vdW-DF2 run on TiRuO3 (R3c) finished: cell volume per atom = 11.2 Å³ per atom